Simulation summary

The (110) face of Fe2CoNi (space group #123) (6.8 Å thick layer) was studied in MACE-MPA-0 (machine-learned potential), where its surface energy per unit area equals 2.41 J m-2. The (010) face of CoNiAlAs (space group #26) (5.7 Å thick layer) was studied in LDA, where its surface energy per unit area equals 2.42 J m-2. The (101) face of LaCo2As2 (space group #139) (11.4 Å thick layer) was studied in GGA-PBE, where its surface energy per unit area equals 1.01 J m-2. The (11-20) face of InGaAsSb (space group #156) (6.4 Å thick layer) was studied in GGA-PBEsol, where its surface energy per unit area equals 0.38 J m-2. The (001) face of CdSb (space group #61) (8.7 Å thick layer) was studied in r²SCAN, where its surface energy per unit area equals 0.32 J m-2. As measured, Fe (Im-3m) has a mean surface energy of 1.95 J/m². The (001) surface of Fe (space group Fm-3m) (18.7 Å film) was studied in EAM (force field), where its surface energy per unit area equals 1.57 J m-2. Within SevenNet-0 (machine-learned potential), the (11-20) face of MnSb (space group #194) (6.0 Å thick layer) is found to have a surface energy per unit area of 0.94 J m-2. Within r²SCAN, the (110) face of Ni2CuAl (space group #25) (4.2 Å thick layer) (remark: doubtful: it includes the strain energy of another functional's geometry) is found to have a surface energy per unit area of 1.63 J m-2. The (11-20) surface of CuGaSTe (space group R3m) (6.0 Å film) was studied in PBE+D3(BJ) (remark: doubtful: it includes the strain energy of another functional's geometry), where its surface energy per unit area equals 0.51 J m-2. Within GGA-PBE, the (110) surface of PbBi (space group P4/mmm) (7.3 Å film) (remark: doubtful: it includes the strain energy of another functional's geometry) is found to have a surface energy per unit area of 0.33 J m-2. The (010) face of CdZnSe2 (space group #26) (21.6 Å thick layer) was studied in Stillinger-Weber (force field), where its surface energy per unit area equals 0.72 J m-2. Within GGA-PBE, the (010) face of W2MoGe2Si4 (space group #44) (19.6 Å thick layer) is found to have a surface energy per unit area of 2.16 J m-2.